Calculated properties

Formula; Case; Theory; Remark; Result
F at an interstitial site in amorphous InGaZnO4 formed by cooling at 270 K/ps; fluoride site in the -1 state, F–cation distances 2.02 Å (Zn), 2.16 Å (Zn), 2.22 Å (In), EF at the CB edge, w.r.t. ½F2; HSE06 (relaxed in HSE06); "a learned potential made the glass; not checked against measurements; one site in one model"; E_form, charge state -1 -3.10 eV
non-crystalline SiO2 with 4.1 surface OH groups per square nanometer; "reaction O-[C4H12NSi]* + RuCp2 → O-Ru(C5H5)* + [C4H12NSi]C5H5 (RuCp2 = bis(cyclopentadienyl)ruthenium) at a full inhibitor layer of bis(dimethylamino)dimethylsilane (bound by SiMe2(NMe2)2 + H* → SiC4H12N* + C2H7N; 2.1 per nm²), less one molecule per cell,, 1.45 nm² periodic slab model"; ωB97M-V//r2SCAN+rVV10; "not checked against measurements; a higher saddle may lie on the way; from a constrained structure, not a true saddle; one patch of a glass that a learned potential made; the reference layer relaxed to a lower form; the slab has a lower form"; "apparent barrier (transition state vs. separated reactants) 3.07 eV; activation energy Ea referenced to the adsorbed state 3.88 eV"
gas-phase ion-pair formation e⁻ + Ir(EtCp)(CO)2 → Ir(CO)2⁻ + EtCp⁺ + e⁻; -; B2GP-PLYP-D3(BJ)//ωB97X-D3(BJ); "not checked against measurements; a ground state's spin is unsure"; thermodynamic threshold (T = 0 K) 9.88 eV
Si; aluminum-vacancy complex (Al_Si–V_Si), μ_tot(q = -1) = 2 μB, μ_tot(q = -2) = 1 μB; HISS; "the spin is unsure; it has rearranged away from the named sites"; "offset ΔQ of the potential energy curve minima for charge states -1 and -2 5.37 amu^½ Å; largest atom displacement on changing charge state, -1/-2 0.93 Å"